Simulation summary

Compound  Case  Theory  Remark  Result
gaseous SbHCl  name: chlorohydridoantimony  binary-encounter-Bethe (BEB) theory on G0W0 levels//ωB97X-D3(BJ)  this method missed its lab check  maximum total EI cross section 8.94 Å²
gaseous InMe(AsH3)  name: (arsine)(methyl)indium  binary-encounter-Bethe (BEB) theory on G0W0 levels//ωB97X-D3(BJ)  this method missed its lab check  maximum total EI cross section 14.1 Å²
gaseous GeH2(NH2)  name: amidodihydridogermanium  binary-encounter-Bethe (BEB) theory on G0W0 levels//ωB97X-D3(BJ)  this method missed its lab check  maximum total EI cross section 7.54 Å²
gaseous YCl2(OtBu)  name: (tert-butoxo)dichloroyttrium  binary-encounter-Bethe (BEB) theory on G0W0 levels//ωB97X-D3(BJ)  not checked against measurements  maximum total EI cross section 24.5 Å²; electron energy E$_{max}$ at peak ionization cross section 72 eV
gaseous ScCl2(SH)  name: dichloro(sulfanyl)scandium  binary-encounter-Bethe (BEB) theory on G0W0 levels//ωB97X-D3(BJ)  not checked against measurements  maximum total EI cross section 14.6 Å²; electron energy E$_{max}$ at peak ionization cross section 66 eV
gaseous AlH(nBu)  name: butylhydridoaluminium  binary-encounter-Bethe (BEB) theory on G0W0 levels//ωB97X-D3(BJ)  this method missed its lab check  maximum total EI cross section 16.0 Å²
gaseous NMe  name: methylnitrogen  binary-encounter-Bethe (BEB) theory on Hartree-Fock orbitals with an ωB97M-V threshold  this method missed its lab check  maximum total EI cross section 4.55 Å²
gaseous TiOF  name: fluorooxotitanium  binary-encounter-Bethe (BEB) theory on G0W0 levels//ωB97X-D3(BJ)  not checked against measurements  maximum total EI cross section 7.08 Å²; electron energy E$_{max}$ at peak ionization cross section 96 eV
gaseous InMe3(PH3)  name: trimethyl(phosphine)indium  binary-encounter-Bethe (BEB) theory on G0W0 levels//ωB97X-D3(BJ)  this method missed its lab check  maximum total EI cross section 20.2 Å²
gaseous La(NH2)3  name: triamidolanthanum  binary-encounter-Bethe (BEB) theory on G0W0 levels//ωB97X-D3(BJ)  not checked against measurements  maximum total EI cross section 15.7 Å²; electron energy E$_{max}$ at peak ionization cross section 70 eV
gaseous Si(O)H(OH)  name: hydrido(hydroxo)oxosilicon  binary-encounter-Bethe (BEB) theory on Hartree-Fock orbitals with an ωB97M-V threshold  this method missed its lab check  maximum total EI cross section 6.35 Å²
gaseous SiOI2  name: diiodooxosilicon  binary-encounter-Bethe (BEB) theory on G0W0 levels//ωB97X-D3(BJ)  this method missed its lab check  maximum total EI cross section 14.4 Å²
gaseous InH2(tBu)  name: (tert-butyl)dihydridoindium  binary-encounter-Bethe (BEB) theory on Hartree-Fock orbitals with an ωB97M-V threshold  this method missed its lab check  maximum total EI cross section 15.7 Å²
gaseous GeF4(NH3)  name: amminetetrafluorogermanium  binary-encounter-Bethe (BEB) theory on G0W0 levels//ωB97X-D3(BJ)  this method missed its lab check  maximum total EI cross section 10.2 Å²
gaseous BMeBr  name: bromo(methyl)boron  binary-encounter-Bethe (BEB) theory on G0W0 levels//ωB97X-D3(BJ)  this method missed its lab check  maximum total EI cross section 9.52 Å²
gaseous Ta(iPr)Cl4  name: tetrachloro(isopropyl)tantalum  binary-encounter-Bethe (BEB) theory on G0W0 levels//ωB97X-D3(BJ)  not checked against measurements  maximum total EI cross section 27.1 Å²; electron energy E$_{max}$ at peak ionization cross section 70 eV
gaseous YS  name: yttrium monosulfide  binary-encounter-Bethe (BEB) theory on G0W0 levels//ωB97X-D3(BJ)  not checked against measurements  maximum total EI cross section 11.9 Å²; electron energy E$_{max}$ at peak ionization cross section 47 eV
gaseous AlCl(OH2)  name: aquachloroaluminium  binary-encounter-Bethe (BEB) theory on Hartree-Fock orbitals with an ωB97M-V threshold  this method missed its lab check  maximum total EI cross section 9.10 Å²
gaseous TiEt4  name: tetraethyltitanium  binary-encounter-Bethe (BEB) theory on Hartree-Fock orbitals with an ωB97M-V threshold  not checked against measurements  maximum total EI cross section 27.2 Å²; electron energy E$_{max}$ at peak ionization cross section 72 eV
gaseous MoOBr4  name: tetrabromooxomolybdenum  binary-encounter-Bethe (BEB) theory on G0W0 levels//ωB97X-D3(BJ)  not checked against measurements  maximum total EI cross section 23.1 Å²; electron energy E$_{max}$ at peak ionization cross section 64 eV
gaseous Al(OMe)  name: methoxoaluminium  binary-encounter-Bethe (BEB) theory on Hartree-Fock orbitals with an ωB97M-V threshold  this method missed its lab check  maximum total EI cross section 7.55 Å²
gaseous CoCp(CNMe)  name: (cyclopentadienyl)(methyl isocyanide)cobalt  binary-encounter-Bethe (BEB) theory on G0W0 levels//ωB97X-D3(BJ)  not checked against measurements  maximum total EI cross section 24.2 Å²; electron energy E$_{max}$ at peak ionization cross section 80 eV
gaseous InMe(OH2)  name: aqua(methyl)indium  binary-encounter-Bethe (BEB) theory on Hartree-Fock orbitals with an ωB97M-V threshold  this method missed its lab check  maximum total EI cross section 10.3 Å²
gaseous Ta(NtBu)(NEt2)2  name: (tert-butylimido)bis(diethylamido)tantalum  binary-encounter-Bethe (BEB) theory on G0W0 levels//ωB97X-D3(BJ)  not checked against measurements  maximum total EI cross section 49.9 Å²; electron energy E$_{max}$ at peak ionization cross section 71 eV